Computed values

Ga3VO7 (space group R3m), +1% biaxial strain in the (11-20) plane by r2SCAN+rVV10 -> strain energy 1.723 meV/atom, average in-plane stress (tensile positive) 2.353 GPa
Sr4Sb2O (space group I4mm), -2% uniaxial strain along [001] by r2SCAN -> strain energy 2.083 meV/atom, σ_uniaxial (tensile > 0) -1.239 GPa
Ga3PAs2 (space group I-4m2), +2.4% biaxial strain in the (001) plane by WC -> strain energy 9.047 meV/atom, average in-plane stress (tensile positive) 2.647 GPa
SrCa4CdSe6 (space group C2/m), -1.2% biaxial strain in the (010) plane by mBEEF -> strain energy 2.630 meV/atom, average in-plane stress (tensile positive) -1.375 GPa
Be2SSe (space group P-4m2), +2% biaxial strain in the (100) plane, other dimensions held by PBEsol -> strain energy 7.558 meV/atom, average in-plane stress (tensile positive) 4.044 GPa
SrGaB2O6 (space group R-3), +1% biaxial strain in the (0001) plane, other dimensions held by PET-OMat-S (machine-learned potential) -> strain energy 2.081 meV/atom, average in-plane stress (tensile positive) 2.780 GPa
tetragonal PbTiO3 (space group P4mm), +4.5% biaxial strain in the (110) plane, other dimensions held by r2SCAN -> strain energy 31.11 meV/atom, average in-plane stress (tensile positive) 8.003 GPa
CaZn2P2 (space group P-3m1), +1.5% uniaxial strain along [11-20] by optB88-vdW -> strain energy 1.812 meV/atom, σ_uniaxial (tensile > 0) 1.847 GPa